Calculated properties

1. *CH<sub>2</sub>CH → *CH<sub>2</sub>C + *H over Ru(10-11): r2SCAN+rVV10//rev-vdW-DF2 (remark: not checked against measurements) reaction energy (each species adsorbed separately) -0.71 eV